According to rev-vdW-DF2, L12 NbZn3 has a shortest Nb-Zn distance of 2.770 Å and a shortest Zn-Zn distance of 2.770 Å.